DFT results

1. CdMgSSe (No. 156), external pressure of 2 GPa: PBEsol lowest zone-center optical phonon frequency (negative if imaginary) 49.93 1/cm, directionally averaged lattice thermal conductivity κ$_L$ at room temperature 6.408 W/(m·K), κ$_L$ (⊥ c, 300 K) 7.152 W/(m·K), κ$_L$ along the c axis at room temperature 4.918 W/(m·K), mean κ$_{lat}$ of the monoisotopic crystal at room temperature 6.555 W/(m·K)
2. BiSbTe (No. 12), external pressure of 1 GPa: PBEsol+D3(BJ) density of electronic states g(E) within roughly 0.2 eV on either side of the Fermi level 0.189 states/eV per atom
3. Cs-Cd-Bi compound CsCdBi (No. 129), applied [100]–[001] shear of +1.8%: r2SCAN+SOC density of electronic states g(E) within roughly 0.2 eV on either side of the Fermi level 0.121 states/eV per atom
4. GeMoSi (No. 153), (0001) biaxial strain, ε$_∥$ = +1.5%, ε$_⊥$ = 0: PBEsol (remark: without LO-TO splitting) highest Γ-point phonon frequency 347 1/cm
5. Sc-Ag-Zn-Al compound ScAgZnAl (No. 216), in the ScCuZnAl lattice: PET-OMAD-S (machine-learned potential) lowest zone-center optical phonon frequency (negative if imaginary) 145.7 1/cm
6. RbSrTlCl6 (P312, No. 149), on the lattice of CsSrTlCl6: r2SCAN+D4 lowest zone-center optical phonon frequency (negative if imaginary) 27.29 1/cm, average electronic part of the relative permittivity 2.500, static refractive index n(0) averaged over directions 1.581, extraordinary minus ordinary refractive index -0.087
7. CdZnSeTe (R3m), +1.6% biaxial strain in the (10-10) plane, other dimensions held: PET-OMAD-S (machine-learned potential) energy relative to the unstrained structure 4.905 meV per atom, mean in-plane stress (negative in compression) 1.698 GPa
8. theta-Ni$_2$Si (No. 194): PET-OMat-S (machine-learned potential) lowest zone-center optical phonon frequency (negative if imaginary) 107.8 1/cm
9. Ni9InSb2 (P-3m1): PET-OMat-S (machine-learned potential) atomic volume 12.9 Å³ per atom
10. Cs$_3$F$_6$Sb (No. 146): PET-MAD-S 1.6 (machine-learned potential) C44 5.42 GPa, highest phonon frequency at q = 0 for the cell used in the calculation 462.8 1/cm, ν (Hill average) 0.394, speed of sound (longitudinal, polycrystalline) 2.665 km s⁻¹, isotropic aggregate V$_S$ 1.117 km s⁻¹, Debye temperature (elastic) 131.3 K
11. PdIn (Pm-3m), +1.5% uniaxial strain along [111]: LAK density of electronic states g(E) within roughly 0.2 eV on either side of the Fermi level 0.330 states/eV per atom, ⟨v$_F$⟩ 10.79 10⁵ m/s, energy relative to the unstrained structure 1.172 meV per atom, uniaxial normal stress (compression negative) 1.710 GPa
12. La$_2$Au$_3$Si (lanthanum gold silicide) (No. 25): r²SCAN mass density 10.35 g cm⁻³, average nearest-neighbor distance 2.789 Å, a-axis length 4.020 Å, b-axis length 4.432 Å, length of lattice vector c 8.073 Å, average distance from the La site to its 12 nearest neighbors 3.308 Å
13. Ta-W-Rh compound Ta$_2$WRh (No. 225): PBEsol C44 108.7 GPa, ν (Hill average) 0.326, speed of sound (longitudinal, polycrystalline) 4.869 km s⁻¹, isotropic aggregate V$_S$ 2.475 km s⁻¹, Debye temperature (elastic) 327.3 K
14. Rb$_2$Ag$_2$TiSe$_4$ (rubidium silver titanium selenide) (No. 21): r²SCAN calculated E$_g$ 1.62 eV
15. ordered K$_{1.5}$Li$_{0.5}$O (No. 72): SevenNet-l3i5 (machine-learned potential) E$_{form}$ -1.17 eV per atom
16. Mo-Pt compound MoPt$_2$ (No. 71): AM05 calculated E$_g$ 0.00 eV